First-principles data

r²SCAN+rVV10 predicts that IrZnGa [C2/c, #15] has a bulk modulus of 194 GPa.
r²SCAN+rVV10 gives Cr2RuS5 [C2/c, #15] a formation energy of -0.81 eV/atom.
r²SCAN+rVV10 gives KSbTe2 [R-3m, #166] a density of 4.93 g/cm³, an energy above competing phases of -12 meV/atom and a cohesive energy of 2.79 eV/atom.
r²SCAN+U+rVV10 predicts that Fe3O(HPO4)2(OH)3 [Cm, #8] (remark: the magnetic order is undecided) has a magnetic moment of 0.23 μB/atom.
r²SCAN+rVV10 gives GeO [Pca21] a volume of 15.8 Å³/atom.
r²SCAN+rVV10 gives CoAs [P4/nmm, #129] a density of 6.33 g/cm³, a cohesive energy of 4.03 eV/atom and a states at Fermi level of 0.349 per eV per atom. In the lab, CoAs (orthorhombic, Pnma) shows a density of 8.22 g/cm³ (298 K).
r2SCAN gives VWNi2 [Pm, #6] a density of 11.76 g/cm³, an energy above competing phases of 60 meV/atom, a cohesive energy of 5.61 eV/atom and a states at Fermi level of 0.67 per eV per atom.
r²SCAN+rVV10 gives VTeS [C2/m, #12] a density of 5.35 g/cm³, an energy above competing phases of 110 meV/atom, a cohesive energy of 4.28 eV/atom and a states at Fermi level of 0.45 per eV per atom.
r2SCAN predicts that YMo4N5 [C2/m] (remark: the magnetic order is undecided) has a magnetic moment of 0.00 μB/atom.
HSE06 gives Cu3ZnBeO5 [P42mc, #105] a magnetic moment of 0.10 μB/atom.
r²SCAN+rVV10 gives MgNi2Fe2Sn2Se7 [Immm, #71] a formation energy of -0.49 eV/atom.
r²SCAN+rVV10 predicts that Ga2TiS5 [P21/m, #11] (no spin) has a formation energy of -1.02 eV/atom.